Simulation summary

With RPBE-D3(0) on r2SCAN+rVV10 geometries, we obtain for one Ne atom on free-standing monolayer h-BN with a ten-atom hole (two fused rings) whose 8 rim atoms each carry one H (the relaxed defect's two sides differ, and one is called the upper) (remark: r2SCAN+rVV10 missed its lab check on the few such cases measured; partly strain, at r2SCAN+rVV10's lattice constant) a barrier to pass through the sheet from its physisorption well on the upper side of 0.038 eV. Calculations on one Ne atom on free-standing monolayer 1H-MoS2 with O in place of one S of the upper face with HSE06-D3(BJ) on r2SCAN+rVV10 geometries (remark: r2SCAN+rVV10 missed its lab check on the few such cases measured; bonds of the sheet break open; new bonds form within the sheet; assumes that the spin changes freely; partly strain, at r2SCAN+rVV10's lattice constant) yield a barrier to pass through the sheet from its physisorption well on the upper side of 8.35 eV. With RPBE-D3(0) on r2SCAN+rVV10 geometries, we obtain for one HF molecule on free-standing monolayer h-BN with a ten-atom hole (two fused rings) whose 8 rim atoms each carry one H (the relaxed defect's two sides differ, and one is called the upper) (remark: r2SCAN+rVV10 missed its lab check on the few such cases measured; partly strain, at r2SCAN+rVV10's lattice constant) a barrier to pass through the sheet from its physisorption well on the upper side of 0.088 eV.